Computed values

- tetragonal Ta2MoC2 in P4/nmm, tetragonal: r²SCAN mass per unit volume 13.18 g/cm^3, decomposition energy (negative if stable) -8 meV/atom, cohesive energy (E_coh) 7.92 eV/atom, density of states at the Fermi level 0.36 per eV per atom
- trigonal FeCo2Pd3 in P-3m1, trigonal: r²SCAN mass per unit volume 10.24 g/cm^3, decomposition energy (negative if stable) 81 meV/atom, cohesive energy (E_coh) 4.43 eV/atom, density of states at the Fermi level 0.54 per eV per atom
- tetragonal KCuNiF6 in P4/nmm, tetragonal: r²SCAN+U mass per unit volume 3.90 g/cm^3, decomposition energy (negative if stable) 19 meV/atom
- cubic LiCuFe3Se4 in P-43m, cubic: r²SCAN mass per unit volume 4.81 g/cm^3, decomposition energy (negative if stable) 118 meV/atom, cohesive energy (E_coh) 3.72 eV/atom
- orthorhombic Mn2Pd in Immm, orthorhombic: r²SCAN mass per unit volume 8.12 g/cm^3, cohesive energy (E_coh) 3.87 eV/atom, density of states at the Fermi level 0.591 per eV per atom
- Zn3Be2O5 in Pna21: r²SCAN+rVV10 mass per unit volume 5.18 g/cm^3, decomposition energy (negative if stable) 24 meV/atom, cohesive energy (E_coh) 4.89 eV/atom
- TlAg2AsS4 in I-42m: r²SCAN mass per unit volume 5.44 g/cm^3, decomposition energy (negative if stable) -3 meV/atom, cohesive energy (E_coh) 3.05 eV/atom
- monoclinic Bi2B9S9 in P2/m, monoclinic: r²SCAN+rVV10 mass per unit volume 4.09 g/cm^3, decomposition energy (negative if stable) 17 meV/atom, cohesive energy (E_coh) 4.90 eV/atom
- tetragonal SrSiAs2 in I-42d, tetragonal: r²SCAN mass per unit volume 4.33 g/cm^3, decomposition energy (negative if stable) 31 meV/atom, cohesive energy (E_coh) 3.80 eV/atom
- orthorhombic CrO(PO4) in Ama2, orthorhombic: r²SCAN+U mass per unit volume 2.54 g/cm^3, decomposition energy (negative if stable) 79 meV/atom
- trigonal MgBe2P2 in P-3m1, trigonal: SCAN mass per unit volume 2.45 g/cm^3
- triclinic LaNbV2Se5 in P1, triclinic: r²SCAN+rVV10 mass per unit volume 6.22 g/cm^3, decomposition energy (negative if stable) 88 meV/atom, cohesive energy (E_coh) 5.17 eV/atom, density of states at the Fermi level 0.23 per eV per atom
- tetragonal Mn2Pd2AlGe in P4/mmm, tetragonal: r²SCAN mass per unit volume 7.96 g/cm^3, decomposition energy (negative if stable) 49 meV/atom, cohesive energy (E_coh) 4.19 eV/atom, density of states at the Fermi level 0.31 per eV per atom
- orthorhombic In12P10S3 in Cmc21, orthorhombic: r²SCAN+rVV10 mass per unit volume 4.57 g/cm^3, decomposition energy (negative if stable) 23 meV/atom, cohesive energy (E_coh) 3.47 eV/atom
- Ni2HfO4 in Cmcm: r²SCAN+U mass per unit volume 8.54 g/cm^3, decomposition energy (negative if stable) 100 meV/atom
- cubic aluminium phosphide: LAK mass per unit volume 2.31 g/cm^3, decomposition energy (negative if stable) -667 meV/atom [measured: density 2.42 g/cm³]